First-principles data

## Hf3GeN (Cmcm, No. 63)
PET-MAD-S 1.6 (machine-learned potential) results
lowest optical phonon frequency at Γ (imaginary shown as negative): 95.19 cm⁻¹

## HfWN (P4/nmm, No. 129)
PET-OMat-S (machine-learned potential) results
Hill shear modulus: 132.5 GPa
aggregate Young's modulus Y (VRH): 339.7 GPa
elastic tensor component C11: 408.4 GPa
elastic tensor component C12: 178.1 GPa
elastic tensor component C13: 175.3 GPa
elastic tensor component C33: 460.7 GPa